Simulation summary

DFT (PBEsol) run on CdPb4STe4 (R-3m), uniaxial strain ε = +1% along [1-100] (remark: without LO-TO splitting) finished: maximum zone-center phonon frequency (no LO-TO splitting) = 184 cm-1
EAM (force field) run on AlMo2 (I4/mmm) (remark: doubtful: it relaxed to a cell whose proportions differ from the given one's by over 8%; without LO-TO splitting) finished: maximum zone-center phonon frequency (no LO-TO splitting) = 278 cm-1
rVV10 run on TiSn2S2Se4 (P-3m1) (remark: without LO-TO splitting) finished: maximum zone-center phonon frequency (no LO-TO splitting) = 273 cm-1
MACE-MPA-0 (machine-learned potential) run on W3TaSi2C6 (P3m1) (remark: without LO-TO splitting) finished: maximum zone-center phonon frequency (no LO-TO splitting) = 667 cm-1
HSE06+D3(BJ) run on ordered Ba0.5Ca0.5I0.25Br1.75 (Cm), constrained to the Sr2Ca2IBr7 lattice (remark: without LO-TO splitting) finished: maximum zone-center phonon frequency (no LO-TO splitting) = 227 cm-1
rVV10 run on C6N6O3 (P63/m), pressure: 1 GPa (remark: without LO-TO splitting) finished: maximum zone-center phonon frequency (no LO-TO splitting) = 2174 cm-1
DFT (PBEsol) run on Ru3Zn2Si (Cmmm) (remark: without LO-TO splitting) finished: maximum zone-center phonon frequency (no LO-TO splitting) = 386 cm-1
r2SCAN meta-GGA run on ordered BeHg0.5Zn1.5Te3 (P3m1) (remark: without LO-TO splitting) finished: maximum zone-center phonon frequency (no LO-TO splitting) = 481 cm-1